Calculated properties

Crystal & System & Theory & Remark & Ground-state Bader charge of O [e] & Bader charge on O in the core-hole state, including the charge of the hole [e] & Highest minus lowest initial-state O 1s core-level shift (CLS) among like atoms [eV] \\
\hline
α-cristobalite SiO2(101) with 4.9 single silanols per nm² & surface O atom (bonded to Si, and to Hf of the adsorbate; level with the adsorbate-free surface's top heavy atom; one of 2 alike) beside the adsorbed product of the step O-H* + O-HfCl3* → (O)2HfCl2* + HCl (earlier: HfCl4 binds at O-H and loses Cl as HCl), coverage 0.61 per nm² & r2SCAN on r2SCAN+rVV10 geometries & the product may have lower forms & -1.42 & -0.81 & 0.05 \\